DFT results

Calculations on the SiO₂/4H-SiC(112̄0) interface with one nearby C atom replaced by Si (6.8 Å into the 4H-SiC from interface 1, at a site bonded to 4 Si) with HSE06 (remark: one site in one model; this method missed its lab check) yield an ε(+1/0) − E_VBM, 4H-SiC of 0.27 eV, an E_CBM − ε(+1/0) in 4H-SiC of 2.87 eV, a (+1/0) charge transition level above the VBM of amorphous SiO₂ of 2.65 eV and an E_C − E_t (+1/0, a-SiO₂) of 4.83 eV.